{"formula": "RbAu3PI", "sg": "P3m1", "case": "+4.5% shear strain between [11-20] and [0001]", "xc": "GGA-PBEsol", "remark": "doubtful", "shortest I–X distance (X in the first shell) [Å]": 2.779, "maximum distance from I to its first-shell neighbors [Å]": 2.848}